Computed values

With PBEsol, we obtain for FeLaBa2O6 [Fm-3m] (remark: not the ground state) an E_form of -2.50 eV/atom.
Calculations on AlGaB2As4 [Amm2] with PBEsol yield an E_form of 0.00 eV/atom.
Calculations on In4GaAl3P8 [I-4m2] with PBEsol yield an E_form of -0.36 eV/atom.
Calculations on Zr6ZnSn [Pm-3] with r²SCAN+D3(BJ)+SOC yield an E_form of -0.28 eV/atom.